Computed values

## ordered Hg0.5Mg0.5S(110) surface [P4/mmm], film 5.3 angstroms in thickness
DFT-PBEsol results
mean distance to the nearest neighbour: 2.592 Å
distance between the film's outermost nuclei: 3.031 Å
shortest distance between two atoms: 2.496 Å

## tantalum diphosphide (TaP2) [C2/m]
DFT-PBE results
theoretical band gap: 0.00 eV

## PbTiO3 [Pm], Ga substituting for Pb, 1 in 6
DFT-PBE results
remark: doubtful
net spin moment of the cell: 1 μB
largest spin moment on one atom: 0.368 μB

## Nb6AsP5 [Imm2]
PET-OMAD-S (machine-learned potential) results
shear modulus (Hill average): 90.63 GPa
Young's modulus (Hill average): 231.6 GPa
Poisson's ratio (Hill average): 0.278
longitudinal speed of sound in a polycrystal: 6.545 km/s
transverse speed of sound in a polycrystal: 3.631 km/s
elastic Debye temperature: 479.4 K

## LiSb [P4/mmm], Sb_Li^{×}, 32-atom cell, Li-rich growth conditions
PET-OMat-S (machine-learned potential) results
formation energy: 2.70 eV

## yttrium niobate (YNbO4) [P2/c], (010) surface plane, film 10.8 angstroms in thickness
DFT-PBE results
ionization potential: 7.02 eV

## YMn6SnSi3Ge2 [P-6m2]
DFT-PBE results
formation energy: -0.31 eV per atom

## indium arsenide (InAs), film with its surfaces parallel to the (110) planes, ≈13 Å thick, As → Sb substitution at the outermost As sites
SCAN results
ionization potential: 4.66 eV

## YSc2InN4 [R3m], Mg substituting for Sc (site 1 of 2), under -2.4% of biaxial strain in the (0001) plane, 25% Mg
DFT-PBEsol results
lattice constant a: 3.203 Å
mean distance from the doped site to its 6 nearest neighbours: 2.275 Å
change in volume per atom: 0.064 %

## ordered Hg0.8Zn0.2Te(100) surface [Imm2], film 4.5 angstroms in thickness
DFT (LDA) results
surface energy: 0.25 J/m²

## In4PSb3 [Pmm2]
PET-OMat-S (machine-learned potential) results
elastic Debye temperature: 205.0 K

## chalcopyrite AgGaS2 [I-42d], (110) surface, 6.0 Å film
HSE06@PBE results
ionization potential: 6.79 eV

## rock-salt InSe [Fm-3m]
DFT-r2SCAN results
volume: 25.1 Å³ per atom

## Ta2VSi6 [C222]
PET-MAD-S 1.6 (machine-learned potential) results
bulk modulus: 169 GPa

## Cu [I4/mmm], under -0.8% of biaxial strain in the (001) plane
DFT (LDA) results
density of states within about 0.4 eV of the Fermi level: 0.292 states/eV per atom

## InF3 [R-3c], Ga substituting for In, 1 in 8
DFT-PBEsol results
substitution energy: -0.30 eV

## WCrSi4 [C2/m], Co_Cr, 1 out of 6
MACE-MPA-0 (machine-learned potential) results
substitution energy: 1.18 eV

## Cd2STe [P3m1]
PW91 results
remark: doubtful: so small a gap may close between the k-points
theoretical band gap: 0.06 eV

## NiAs-type SnCu, H_i^{×}, 32-atom cell, Cu-rich growth conditions
DFT-PBEsol results
formation energy: 0.70 eV

## ordered AlP0.5As0.5 [P3m1], P_Al^{×} (next to 3 As and 1 P), 36-atom supercell
DFT-PBEsol results
mean outward shift of the defect site's first shell of neighbours: 0.026 Å
largest shift of a host atom: 0.044 Å

## MnFeNi(110) surface [Pmmm], film 8.0 angstroms in thickness
DFT-r2SCAN results
density of states within about 0.2 eV of the Fermi level: 0.914 states/eV per atom
spin polarisation near the Fermi level: -38.42 %
largest spin moment on one atom: 3.556 μB

## NiCu [P-6m2]
DFT-PBEsol results
remark: doubtful
lattice constant a: 2.471 Å
lattice constant c: 20.46 Å

## ordered Hf0.6Zr0.4S1.8Se0.2 [Cm]
r2SCAN+D3(BJ) results
hole mass (harmonic mean over directions): 0.746 m_e

## hexagonal tantalum disilicide(0001) surface, film 6.5 angstroms in thickness
DFT-PBE results
remark: doubtful: it includes the strain energy of another functional's geometry
surface energy: 2.36 J/m²